Calculated properties

tetragonal BaCaRuO4 [I4mm] was studied in DFT-PBE, where its heat of formation equals -2.02 eV per atom.
Within DFT (LDA), tetragonal NiCu3As2 [P-4m2] is found to have a heat of formation of -0.07 eV per atom.
HfCo2NiSi4 [Pm] was studied in DFT-PBE, where its heat of formation equals -0.37 eV per atom.
GeTiCSn [R3m] was studied in MACE-MPA-0 (machine-learned potential) (remark: doubtful: it includes the strain energy of another functional's geometry), where its heat of formation equals 0.23 eV per atom.
trigonal In2AlP3 [P3m1] was studied in PET-OMAD-S (machine-learned potential), where its heat of formation equals -0.30 eV per atom.
monoclinic Sb4AlGaN6 [Cm] was studied in DFT (r2SCAN) (remark: doubtful), where its heat of formation equals 0.02 eV per atom.
monoclinic Pt2PdNiSi4 [Pm] was studied in DFT (r2SCAN) (remark: doubtful: it includes the strain energy of another functional's geometry), where its heat of formation equals -0.60 eV per atom.
monoclinic Nb2AsP [Cc] was studied in DFT (r2SCAN), where its heat of formation equals -0.94 eV per atom.
Within r2SCAN+D3(BJ), trigonal Ga4Te3Se [P-3m1] (P-3m1 ordered phase, 0% dissimilar pairs) is found to have a heat of formation of -0.46 eV per atom.
Within DFT (LDA), trigonal Pd2Te2SeS [P3m1] (remark: doubtful: it includes the strain energy of another functional's geometry) is found to have a heat of formation of -0.34 eV per atom.
monoclinic MnTe2O6 [P21/c] was studied in PBE+U, where its heat of formation equals -1.62 eV per atom.
Within DFT (LDA), trigonal WSeTe [P-3m1] (remark: doubtful: it includes the strain energy of another functional's geometry) is found to have a heat of formation of -0.33 eV per atom.